According to DFT (r2SCAN), MgZrO3 (space group R3c, no. 161) has a total magnetic moment per atom of 0.00 Bohr magnetons per atom.

According to hybrid DFT (HSE06), TlLa2CuW4O16 (space group P1) has a total magnetic moment per atom of 0.00 Bohr magnetons per atom.

At the DFT (r2SCAN) level, Mg2Si (space group Pnma, no. 62) shows a total magnetic moment per atom of 0.00 Bohr magnetons per atom.

At the vdW-DF-cx level, Hf8AsTe7Se32 (space group C2/m, no. 12) shows a total magnetic moment per atom of 0.00 Bohr magnetons per atom.

According to r²SCAN+rVV10, Na3SbTe3 (space group P2_13, no. 198) has a total magnetic moment per atom of 0.00 Bohr magnetons per atom.

According to r²SCAN+rVV10, Zr4C2O (space group C2/m, no. 12) has a total magnetic moment per atom of 0.00 Bohr magnetons per atom.

According to DFT (r2SCAN), NiSi3 (space group P2_1/m, no. 11) has a total magnetic moment per atom of 0.00 Bohr magnetons per atom.

According to HSEsol, Zr3Pt3Sb4 (space group I-43d, no. 220) has a total magnetic moment per atom of 0.00 Bohr magnetons per atom.

At the DFT (r2SCAN) level, Sc4TlS2 (space group Cmcm, no. 63) shows a total magnetic moment per atom of 0.00 Bohr magnetons per atom.

At the r²SCAN+rVV10 level, CaNb2O4 (space group Pbcm) shows a total magnetic moment per atom of 0.00 Bohr magnetons per atom.

According to hybrid DFT (HSE06), olivine-type CaMnGeO4 has a total magnetic moment per atom of 0.00 Bohr magnetons per atom.

According to r²SCAN+rVV10, ZnGa2SiP4 (space group I-42m, no. 121) has a total magnetic moment per atom of 0.00 Bohr magnetons per atom.